r2SCAN meta-GGA gives tetragonal MoPb2O4 in P-4 a formation energy per atom of -1.60 eV/atom.
HSEsol predicts that orthorhombic Fe2BiGdO6 in Pmn2_1 has a formation energy per atom of -2.12 eV/atom.
r2SCAN meta-GGA gives ReRuP in Pnma a formation energy per atom of -0.34 eV/atom.
r2SCAN+rVV10 predicts that orthorhombic InAsS in Pnma has a formation energy per atom of -0.49 eV/atom.